Simulation summary

Q: What does HSE06 on r²SCAN geometries give for a Ga atom (bonded to 5 O at 1.89 to 2.01 Å) in amorphous InGaZnO4 of low density (5.53 g/cm³) (defect-free, quenched sample 6) (remark: such values missed their lab check; a learned potential made the glass)?
A: The quadrupole coupling C_Q of ⁷¹Ga is -8.0 MHz.